Pt(CH3)2(CO)_ads on platinum (111) by rev-vdW-DF2 → shortest adsorbate-surface Pt-Pt bond length 2.63 Å, minimum adsorbate–surface C–Pt distance 1.97 Å, maximum Pt–C bond distance in the adsorbate 2.08 Å, C–O bond distance in the adsorbate 1.18 Å